Calculated properties

gaseous Zn(NMe2)2 (name: bis(dimethylamido)zinc) was studied in binary-encounter-Bethe (BEB) theory on G0W0 levels//ωB97X-D3(BJ) (remark: not checked against measurements), where its electron-impact total ionization cross section (TICS) at 50 eV equals 18.8 Å², its electron-impact total ionization cross section (TICS) at 70 eV equals 20.1 Å², its electron-impact total ionization cross section (TICS) at 100 eV equals 19.9 Å², its electron-impact total ionization cross section (TICS) at 200 eV equals 16.4 Å², its electron-impact total ionization cross section (TICS) at 500 eV equals 10.1 Å² and its electron-impact total ionization cross section (TICS) at 1000 eV equals 6.26 Å². gaseous SnMe3(NEt2) (name: (diethylamido)trimethyltin) was studied in binary-encounter-Bethe (BEB) theory on G0W0 levels//ωB97X-D3(BJ) (remark: not checked against measurements), where its electron-impact total ionization cross section (TICS) at 50 eV equals 27.6 Å², its electron-impact total ionization cross section (TICS) at 70 eV equals 28.8 Å², its electron-impact total ionization cross section (TICS) at 100 eV equals 27.6 Å², its electron-impact total ionization cross section (TICS) at 200 eV equals 21.4 Å², its electron-impact total ionization cross section (TICS) at 500 eV equals 12.3 Å² and its electron-impact total ionization cross section (TICS) at 1000 eV equals 7.41 Å². gaseous Ti(NH2)3 (name: triamidotitanium) was studied in binary-encounter-Bethe (BEB) theory on Hartree-Fock orbitals with an ωB97M-V threshold (remark: not checked against measurements), where its electron-impact total ionization cross section (TICS) at 50 eV equals 10.9 Å², its electron-impact total ionization cross section (TICS) at 70 eV equals 11.6 Å², its electron-impact total ionization cross section (TICS) at 100 eV equals 11.5 Å² and its electron-impact total ionization cross section (TICS) at 200 eV equals 9.35 Å². gaseous LaH(NMe2)2 (name: bis(dimethylamido)hydridolanthanum) was studied in binary-encounter-Bethe (BEB) theory on Hartree-Fock orbitals with an ωB97M-V threshold (remark: not checked against measurements), where its electron-impact total ionization cross section (TICS) at 50 eV equals 21.0 Å², its electron-impact total ionization cross section (TICS) at 70 eV equals 22.0 Å², its electron-impact total ionization cross section (TICS) at 100 eV equals 21.3 Å², its electron-impact total ionization cross section (TICS) at 200 eV equals 16.7 Å², its electron-impact total ionization cross section (TICS) at 500 eV equals 9.72 Å² and its electron-impact total ionization cross section (TICS) at 1000 eV equals 5.87 Å². gaseous Fe(iPr-amd)2 (name: bis(N,N'-diisopropylacetamidinato)iron) was studied in binary-encounter-Bethe (BEB) theory on Hartree-Fock orbitals with an ωB97M-V threshold (remark: not checked against measurements), where its electron-impact total ionization cross section (TICS) at 50 eV equals 47.3 Å², its electron-impact total ionization cross section (TICS) at 70 eV equals 51.0 Å², its electron-impact total ionization cross section (TICS) at 100 eV equals 50.3 Å², its electron-impact total ionization cross section (TICS) at 200 eV equals 40.8 Å², its electron-impact total ionization cross section (TICS) at 500 eV equals 24.4 Å² and its electron-impact total ionization cross section (TICS) at 1000 eV equals 14.9 Å². gaseous InH(NEt2) (name: (diethylamido)hydridoindium) was studied in binary-encounter-Bethe (BEB) theory on G0W0 levels//ωB97X-D3(BJ) (remark: not checked against measurements), where its electron-impact total ionization cross section (TICS) at 50 eV equals 18.9 Å², its electron-impact total ionization cross section (TICS) at 70 eV equals 19.8 Å², its electron-impact total ionization cross section (TICS) at 100 eV equals 19.2 Å², its electron-impact total ionization cross section (TICS) at 200 eV equals 15.3 Å², its electron-impact total ionization cross section (TICS) at 500 eV equals 9.07 Å² and its electron-impact total ionization cross section (TICS) at 1000 eV equals 5.53 Å². gaseous HfO (name: hafnium monoxide) was studied in binary-encounter-Bethe (BEB) theory on G0W0 levels//ωB97X-D3(BJ) (remark: not checked against measurements), where its electron-impact total ionization cross section (TICS) at 50 eV equals 7.14 Å², its electron-impact total ionization cross section (TICS) at 70 eV equals 7.20 Å², its electron-impact total ionization cross section (TICS) at 100 eV equals 6.84 Å², its electron-impact total ionization cross section (TICS) at 200 eV equals 5.35 Å², its electron-impact total ionization cross section (TICS) at 500 eV equals 3.14 Å² and its electron-impact total ionization cross section (TICS) at 1000 eV equals 1.91 Å². Within binary-encounter-Bethe (BEB) theory on G0W0 levels//ωB97X-D3(BJ), gaseous MoCp(CO)3 (name: tricarbonyl(cyclopentadienyl)molybdenum) (remark: not checked against measurements) is found to have an electron-impact total ionization cross section (TICS) at 50 eV of 24.9 Å², an electron-impact total ionization cross section (TICS) at 70 eV of 26.7 Å², an electron-impact total ionization cross section (TICS) at 100 eV of 26.3 Å², an electron-impact total ionization cross section (TICS) at 200 eV of 21.4 Å², an electron-impact total ionization cross section (TICS) at 500 eV of 12.8 Å² and an electron-impact total ionization cross section (TICS) at 1000 eV of 7.83 Å². Within binary-encounter-Bethe (BEB) theory on G0W0 levels//ωB97X-D3(BJ), gaseous MoCp(allyl) (name: (allyl)(cyclopentadienyl)molybdenum) (remark: not checked against measurements; a ground state's spin is unsure) is found to have an electron-impact total ionization cross section (TICS) at 50 eV of 27.4 Å², an electron-impact total ionization cross section (TICS) at 70 eV of 28.3 Å², an electron-impact total ionization cross section (TICS) at 100 eV of 27.0 Å², an electron-impact total ionization cross section (TICS) at 200 eV of 21.0 Å², an electron-impact total ionization cross section (TICS) at 500 eV of 12.1 Å² and an electron-impact total ionization cross section (TICS) at 1000 eV of 7.32 Å². Within binary-encounter-Bethe (BEB) theory on G0W0 levels//ωB97X-D3(BJ), gaseous Ru(C6H6)(C4H6) (name: (benzene)(butadiene)ruthenium) (remark: not checked against measurements) is found to have an electron-impact total ionization cross section (TICS) at 50 eV of 32.4 Å², an electron-impact total ionization cross section (TICS) at 70 eV of 33.7 Å², an electron-impact total ionization cross section (TICS) at 100 eV of 32.4 Å², an electron-impact total ionization cross section (TICS) at 200 eV of 25.4 Å², an electron-impact total ionization cross section (TICS) at 500 eV of 14.8 Å² and an electron-impact total ionization cross section (TICS) at 1000 eV of 8.95 Å². Within binary-encounter-Bethe (BEB) theory on G0W0 levels//ωB97X-D3(BJ), gaseous Cu(CO)2 (name: dicarbonylcopper) (remark: not checked against measurements) is found to have an electron-impact total ionization cross section (TICS) at 50 eV of 8.94 Å², an electron-impact total ionization cross section (TICS) at 70 eV of 9.87 Å², an electron-impact total ionization cross section (TICS) at 100 eV of 10.1 Å², an electron-impact total ionization cross section (TICS) at 200 eV of 9.00 Å², an electron-impact total ionization cross section (TICS) at 500 eV of 6.00 Å² and an electron-impact total ionization cross section (TICS) at 1000 eV of 3.87 Å². Within binary-encounter-Bethe (BEB) theory on G0W0 levels//ωB97X-D3(BJ), gaseous Fe(C4H6)(CO) (name: (butadiene)(carbonyl)iron) (remark: not checked against measurements; spin-contaminated) is found to have an electron-impact total ionization cross section (TICS) at 50 eV of 16.7 Å², an electron-impact total ionization cross section (TICS) at 70 eV of 18.0 Å², an electron-impact total ionization cross section (TICS) at 100 eV of 17.9 Å², an electron-impact total ionization cross section (TICS) at 200 eV of 14.9 Å², an electron-impact total ionization cross section (TICS) at 500 eV of 9.25 Å² and an electron-impact total ionization cross section (TICS) at 1000 eV of 5.75 Å².